Calculated properties

| Crystal | Space group | System | Method | Remark | Surface energy [J/m2] |
|---|---|---|---|---|---|
| zircon-type CrLuO$_4$ (110) | - | thickness t = 9.9 Å | MACE-MPA-0 (machine-learned potential) | - | 0.8 |
| La4AuAg2Ga | R-3m | (10-10) surface, 7.6 Å film | HSE06 | doubtful: it includes the strain energy of another functional's geometry | 0.9 |
| RhNiCuZn | F-43m | (110) surface, 10.2 Å film | r²SCAN+rVV10 | doubtful: the cells may be in different spin or electronic states, so their differences needn't come from the stated change | 2.2 |
| Cu$_7$Pd$_3$ (100) | C2/m, #12 | thickness t = 12.9 Å | PBEsol | - | 1.9 |
| Al$_5$CoIr$_4$ (110) | P4/mmm, #123 | thickness t = 8.4 Å | HSE06 | doubtful: it includes the strain energy of another functional's geometry | 2.3 |
| FeCd$_4$OSe$_4$ (100) | I$\bar{4}$, #82 | thickness t = 13.6 Å | r2SCAN | - | 0.6 |
| CuPd$_2$Zr (100) | Pmmn, #59 | thickness t = 9.1 Å | vdW-DF3-opt1 | doubtful: it includes the strain energy of another functional's geometry | 1.9 |
| HgPbBaO$_2$Br$_2$ (010) | Cm, #8 | thickness t = 10.3 Å | MS-PBEl | doubtful: it includes the strain energy of another functional's geometry | 0.2 |